At the r²SCAN level, Y8PSe3S4 [R-3m] shows a reflectivity at 450 nm of 13 %, a reflectivity at 550 nm of 49 %, a reflectivity at 633 nm of 64 % and a reflectivity at 650 nm of 66 %.

At the r²SCAN level, AlTa4Se8 [F-43m, no. 216] shows a reflectivity at 450 nm of 28 %, a reflectivity at 550 nm of 33 %, a reflectivity at 633 nm of 34 % and a reflectivity at 650 nm of 36 %.

At the r²SCAN level, Mg3RhIr2Ga3 [P-62m, no. 189] shows a reflectivity at 450 nm of 49 %, a reflectivity at 550 nm of 50 %, a reflectivity at 633 nm of 57 % and a reflectivity at 650 nm of 59 %.

At the r²SCAN level, ScPtGa2 [Cmcm] shows a reflectivity at 450 nm of 50 %, a reflectivity at 550 nm of 52 %, a reflectivity at 633 nm of 55 % and a reflectivity at 650 nm of 55 %.

According to r²SCAN, dinickel germanide [P4/nmm, no. 129] has a reflectivity at 450 nm of 48 %, a reflectivity at 550 nm of 60 %, a reflectivity at 633 nm of 60 % and a reflectivity at 650 nm of 60 %.

According to r²SCAN, Nb3C2As [P63/mmc] has a reflectivity at 450 nm of 55 %, a reflectivity at 550 nm of 64 %, a reflectivity at 633 nm of 65 % and a reflectivity at 650 nm of 64 %.

At the r²SCAN level, ZnIn2Ga2 [P4/mbm, no. 127] shows a reflectivity at 450 nm of 88 %, a reflectivity at 550 nm of 88 %, a reflectivity at 633 nm of 88 % and a reflectivity at 650 nm of 88 %.

At the r²SCAN level, Y3Pd5Al [Imma, no. 74] shows a reflectivity at 450 nm of 44 %, a reflectivity at 550 nm of 51 %, a reflectivity at 633 nm of 56 % and a reflectivity at 650 nm of 57 %.